We ran r²SCAN+U on CoCrO4 [Pnma] and found that its average Bader charge of Co is 1.51 e, its average Bader charge of Cr is 2.20 e and its average Bader charge of O is -0.93 e.
We ran r²SCAN+rVV10 on Cs3Sn4Cl12 [Im-3m] and found that its interband ε_2 at 0.5 eV is 0.15, its interband ε_2 at 0.75 eV is 0.08, its interband ε_2 at 1 eV is 0.05, its interband ε_2 at 1.25 eV is 0.03, its interband ε_2 at 1.5 eV is 0.02 and its interband ε_2 at 2 eV is 0.01.
We ran DFT-r2SCAN on Ti5Zn2In [I4/mmm] and found that its ρλ along the worst axis is 64.1 ×10⁻¹⁶ Ω m².
When Sc2Ru3Ga3 [Pmmm] is calculated with DFT-r2SCAN, the average Bader charge of Sc is 1.49 e, the average Bader charge of Ru is -0.96 e and the average Bader charge of Ga is -0.04 e.
When PaP2S6 [P42/m] is calculated with r²SCAN+rVV10, the m_e* is 4.60 m0.
We ran DFT-HSE06 on Ga2SnTe4 [Cccm] and found that its calculated minimum direct band gap is 1.22 eV, its calculated fundamental gap including spin–orbit effects is 1.00 eV and its calculated min. direct gap (incl. SOC) is 1.14 eV.
We ran DFT-r2SCAN on CuMgRhO4 [Imma] and found that its magnetic moment on the copper atom is 0.95 μB and its magnetic moment on the rhodium atom is 0.18 μB.
We ran DFT-r2SCAN on Mg5Pd2Zn5 [Immm] and found that its interband ε_2 at 3 eV is 9.9 and its interband ε_2 at 5 eV is 3.0.
When Nb2IrAu [P4/mmm] is calculated with DFT-r2SCAN, the Nb 4d electron count per atom (filled states) is 4.3, the occupied Nb 4d band centre relative to E_F is -2.45 eV, the Ir 5d electron count per atom (filled states) is 7.8, the occupied Ir 5d band centre relative to E_F is -3.46 eV, the Au 5d electron count per atom (filled states) is 9.5 and the occupied Au 5d band centre relative to E_F is -5.28 eV.
We ran r²SCAN+SOC on Ca3MgO4 [Pmmm] and found that its spin-splitting energy ΔE (VB) is 0.00 meV, its VB spin-splitting coefficient α is 0.00 eV Å, its energy separation of the spin-split conduction bands is 0.00 meV and its conduction-band spin-splitting constant α is 0.00 eV Å.
When BaAg2In3 [Cmcm] is calculated with DFT-r2SCAN, the formation enthalpy is -0.4 eV/atom.
When Hf2AlGe4 [P-4m2] is calculated with DFT-r2SCAN, the V/N is 19 Å3/atom.